Simulation summary

rev-vdW-DF2 run on Co(acac)3* → Co(acac)2* + acac* on Co(0001), acac: acetylacetonate (remark: this method puts whole depositions too far uphill) finished: energy change of the surface reaction, each species adsorbed on its own = -0.54 eV
r2SCAN+rVV10//rev-vdW-DF2 run on splitting of surface-bound N(CH3)2 into surface-bound CH3NCH2 and one hydrogen adatom on the nickel/silicon-terminated (010) face of NiSi (b the shortest axis, c the longest) (remark: not checked against measurements) finished: energy change of the surface reaction, each species adsorbed on its own = -0.68 eV
r2SCAN+rVV10//rev-vdW-DF2 run on reaction ZrCl* + H* → Zr* + HCl* on Al-terminated D023-ZrAl3(110) (remark: this method puts whole depositions too far uphill) finished: energy change of the surface reaction, each species adsorbed on its own = 2.75 eV
optB88-vdW//rev-vdW-DF2 run on surface step HCOOH* → HCO* + OH* on Rh (211) precovered by 1.7 (Cp) per nm², periodic surface cell of 1.78 square nanometres (remark: not checked against measurements; the search may have missed a lower arrangement of the layer) finished: energy change of the surface reaction, each species adsorbed on its own = -0.54 eV
optB88-vdW//rev-vdW-DF2 run on the reaction SiBrCl* → SiCl* + Br* on Si-terminated Mo5Si3(110) (remark: not checked against measurements) finished: energy change of the surface reaction, each species adsorbed on its own = -0.43 eV
RPBE//r2SCAN+rVV10 run on Ta(110) with 7.3 F/nm² on the terrace, etch step *TaF2 + *F → TaF3(g) (the Ta is an adatom, and takes F from the terrace), in-plane supercell area: 1.23 nm2 (remark: not checked against measurements) finished: ΔE_r for forming the adsorbed products, before they desorb = 0.59 eV, energy of reaction forming the adsorbed product, lowest-energy structure found = 0.11 eV
rev-vdW-DF2//r2SCAN+rVV10 run on amorphous SiO2 with 4.1 OH groups per square nanometer, reaction O-H* + O-V(NMe2)3* → (O)2V(NMe2)2* + HNMe2 (later ligand exchange; following O-H* + V(NMe2)4 → O-V(NMe2)3* + HNMe2; the grafted V is bonded to one O of the surface), 1.45 nm² simulation cell (remark: not checked against measurements; one patch of a glass that a learned potential made) finished: reaction energy ΔE_r to the isolated products = 0.67 eV, reaction energy including product desorption, at the best site found = 0.43 eV, reaction energy, final state = products on the surface before desorption = 0.04 eV, desorption energy of the gaseous product = 0.63 eV
rev-vdW-DF2 on r2SCAN+rVV10 geometries run on amorphous Zr2Al2O7 network, reaction Zr-O + NH3 → Zr-NH2 + H-O of one molecule with one Zr-O bond, scissile Zr–O bond of 2.03 Å, picked for low TS and product energy, attacked Zr bound to 7 O, leaving O bound to 1 Al and 2 Zr at angles of 104° and 129° to the bond (remark: the same calculation in r2SCAN+rVV10 missed its lab check on reaction energies; a learned potential made the glass; other bonds change too; the search is unsure in glasses with a metal; the attacked bond doesn't fully break) finished: reaction energy relative to the gas-phase molecule and the pristine glass (negative = exothermic) = 0.78 eV
RPBE//rev-vdW-DF2 run on surface step AlH(CH3)2Cl* → AlH(CH3)Cl* + CH3* on aluminum/copper-terminated η2-CuAl(001), cell axes b < c < a (remark: this method puts whole depositions too far uphill) finished: energy change of the surface reaction, each species adsorbed on its own = -0.28 eV
RPBE//rev-vdW-DF2 run on dissociation of SiHBr2* into SiBr2* and H* on Si-terminated hexagonal MoSi2(10-11) (remark: not checked against measurements; the surface itself rearranges; a bond is so stretched that an adsorbate may be little more than its pieces) finished: energy change of the surface reaction, each species adsorbed on its own = -0.62 eV
PBE0-D3(BJ) on r2SCAN+rVV10 geometries run on amorphous La2O3 network, reaction La-O + HBr → La-Br + H-O of one molecule with one La-O bond, one representative scissile bond (2.48 Å), attacked La centre bound to 7 O, leaving-group O bound to 4 La at 93°, 98° and 103° to the scissile bond (remark: the same calculation in r2SCAN+rVV10 missed its lab check on reaction energies; a learned potential made the glass; other bonds change too; the search is unsure in glasses with a metal; the molecule falls apart with no barrier; the attacked bond doesn't fully break; includes a lasting rearrangement of the glass) finished: reaction energy relative to the gas-phase molecule and the pristine glass (negative = exothermic) = -1.44 eV
rev-vdW-DF2 run on CH3N* dissociation to CH2N* + H* at the (111) surface of platinum (remark: not checked against measurements) finished: energy change of the surface reaction, each species adsorbed on its own = 0.22 eV
rev-vdW-DF2 run on splitting of chemisorbed AlClI into adsorbed AlI and a chlorine adatom on Al-terminated NiAl(100) (remark: this method puts whole depositions too far uphill) finished: energy change of the surface reaction, each species adsorbed on its own = -0.48 eV
RPBE//rev-vdW-DF2 run on NH3* dissociation to NH2* + H* on NH/Ru(10-15) with 8.9 NH species/nm², periodic surface cell of 1.35 square nanometres (remark: not checked against measurements) finished: energy change of the surface reaction, each species adsorbed on its own = -0.29 eV
rev-vdW-DF2 run on Ir(acac)(ads) + O(ads) → Ir(CH3C(O)CHC(CH2)O)(ads) + OH(ads) on Ir(100), acac: acetylacetonate (remark: this method puts whole depositions too far uphill) finished: energy change of the surface reaction, each species adsorbed on its own = -0.52 eV
rev-vdW-DF2 run on COOH* → CO* + OH* on HfSi(210) (Si-term., b < c < a) (remark: not checked against measurements) finished: energy change of the surface reaction, each species adsorbed on its own = -1.02 eV
r2SCAN+rVV10 run on (111) face of β-PbF2, ligand transfer F* + Si(CH3)4 → CH3* + SiF(CH3)3, which hands CH3 to a top Pb atom (originally bonded to 7 F), in-plane supercell area: 1.35 nm2 (remark: not checked against measurements; a surface atom is also pulled from its site; may include a rearrangement of the surface) finished: reaction energy from the separated reactants to the separated products = 0.80 eV, final-state energy before desorption, relative to the separated reactants = 0.26 eV, product desorption energy = 0.54 eV
rev-vdW-DF2 run on Langmuir–Hinshelwood step H2* + Cl* → HCl* + H* on Al/Ru-terminated RuAl(110) (remark: not checked against measurements) finished: energy change of the surface reaction, each species adsorbed on its own = 1.14 eV
PBE0-D3(BJ) on r2SCAN+rVV10 geometries run on amorphous SrTiO3 network, reaction Ti-O + H2 → Ti-H + H-O of one molecule with one Ti-O bond, at a representative 1.74 Å Ti–O bond, attacked Ti coordinated by 5 O, leaving O by 1 Ti and 3 Sr at 111°, 127° and 142° to the bond (remark: the same calculation in r2SCAN+rVV10 missed its lab check on reaction energies; a learned potential made the glass; other bonds change too; the search is unsure in glasses with a metal; reducing the cations instead may be far more favourable; the attacked bond doesn't fully break) finished: reaction energy relative to the gas-phase molecule and the pristine glass (negative = exothermic) = 0.58 eV
RPBE//rev-vdW-DF2 run on SiH2I2* dissociation to SiHI2* + H* on the (110) face of Si-terminated Mo3Si carrying 3.0 CO per nm², periodic surface cell of 1.35 square nanometres (remark: not checked against measurements; it may split as it lands) finished: energy change of the surface reaction, each species adsorbed on its own = 0.02 eV
r2SCAN+rVV10 run on clean TiN(111) surface with titanium termination, etch step ClF3(g) → Cl (on 3 Ti) + 3 F (each on 3 Ti) (ClF3 breaking its Cl-F bond), in-plane supercell area: 0.93 nm2 (remark: not checked against measurements; its electronic state is in doubt; r2SCAN+rVV10's magnetism here may be an artefact) finished: energy of reaction, separated reactants to product = -18.30 eV
r2SCAN+rVV10//rev-vdW-DF2 run on the reaction Si2H6* → SiH3SiH2* + H* on Si-terminated CoSi2(111) precovered with 2.7 (Cp) per nm², 1.49 nm² cell (remark: not checked against measurements; the layer rearranges into a higher form than its reference, and a lower one may exist; the search may have missed a lower arrangement of the layer) finished: energy change of the surface reaction, each species adsorbed on its own = -0.55 eV
rev-vdW-DF2 on r2SCAN+rVV10 geometries run on amorphous Y2O3 network, reaction Y-O + NH3 → Y-NH2 + H-O of one molecule with one Y-O bond, average of 3 typical bonds (remark: the same calculation in r2SCAN+rVV10 missed its lab check on reaction energies; a learned potential made the glass; the search is unsure in glasses with a metal; many such bonds gave no path; at some sites the attacked bond doesn't fully break; includes a settling of the glass itself; at some sites it includes a lasting rearrangement of the glass) finished: reaction energy relative to the gas-phase molecule and the pristine glass (negative = exothermic) = 1.03 eV
rev-vdW-DF2 run on reaction NiO(tmeda)* → NiO* + tmeda* on Ni(111), tmeda: tetramethylethylenediamine (remark: this method puts whole depositions too far uphill) finished: energy change of the surface reaction, each species adsorbed on its own = 1.16 eV